Simulation summary

Compound & Space group & System & Functional & Result \\
\hline
NiIrCl6 & C2 & -1.5% uniaxial strain along [100] & PBE+D3(BJ) & largest Cl–ligand distance in the first coordination shell 2.349 Å; average lateral strain 0.368 % \\
FeOCl & P2/c, #13 & -0.5% strain applied along the [100] axis & rVV10 & largest Cl–ligand distance in the first coordination shell 2.368 Å; average lateral strain 0.178 % \\
Cu4ClI3 & Cm & at 0.5 GPa & GGA-PBEsol & largest Cl–ligand distance in the first coordination shell 2.400 Å; ΔV/V -1.001 % \\
CsCuCl$_3$ & C222$_1$, #20 & ε$_{biax}$ = -0.5% in the (001) plane & GGA-PBEsol & largest Cl–ligand distance in the first coordination shell 2.346 Å; out-of-plane strain ε$_⊥$ for the (001) orientation 0.226 % \\
Mg2Cd2P2BrCl & C2 & +1% uniaxial strain along [010] & GGA-PBE & largest Cl–ligand distance in the first coordination shell 2.440 Å \\
AlCl3 & C2/m & -2.4% biaxial strain in the (001) plane & PBE+D3(BJ) & largest Cl–ligand distance in the first coordination shell 2.316 Å; out-of-plane strain ε$_⊥$ for the (001) orientation 0.634 % \\
SnCl$_4$ & P2/c, #13 & ε$_{biax}$ = +2.4% in the (001) plane & r2SCAN+D3(BJ) & largest Cl–ligand distance in the first coordination shell 2.603 Å; out-of-plane strain ε$_⊥$ for the (001) orientation -1.039 % \\
ZnGaS$_2$Cl & P2/m, #10 & at 4.5 gigapascals & GGA-PBE & largest Cl–ligand distance in the first coordination shell 2.592 Å; ΔV/V -9.243 % \\
BaHfGe$_2$Cl & Cc, #9 & -2.4% strain applied along the [100] axis & r²SCAN & largest Cl–ligand distance in the first coordination shell 2.621 Å; average lateral strain 0.546 % \\
Mg$_2$ZnCl$_6$ & C2/m, #12 & ε$_{biax}$ = +1% in the (001) plane & PBE+D3(BJ) & largest Cl–ligand distance in the first coordination shell 2.508 Å \\
Ag5PS4Cl2 & Amm2 & +0.8% biaxial strain in the (010) plane & GGA-PBE & largest Cl–ligand distance in the first coordination shell 2.691 Å; out-of-plane strain ε$_⊥$ for the (010) orientation -0.690 % \\
BaCl$_2$ & Pnma, #62 & - & GGA-PBEsol & largest Cl–ligand distance in the first coordination shell 3.836 Å \\
AuScCl4 & C2/m & at 3 GPa & PBE+D3(BJ) & largest Cl–ligand distance in the first coordination shell 2.620 Å; ΔV/V -14.26 % \\
Na$_3$Li$_3$Cl$_4$I$_2$ & P2/m, #10 & ε$_{biax}$ = +3% in the (100) plane & GGA-PBEsol & largest Cl–ligand distance in the first coordination shell 2.885 Å; out-of-plane strain ε$_⊥$ for the (100) orientation -1.950 % \\
orthorhombic CaCl2 & Pnnm & - & GGA-PBEsol & largest Cl–ligand distance in the first coordination shell 2.722 Å \\
Rb2Au2I5Cl & Cm & -3% biaxial strain in the (100) plane & r²SCAN & largest Cl–ligand distance in the first coordination shell 2.357 Å; out-of-plane strain ε$_⊥$ for the (100) orientation 1.551 % \\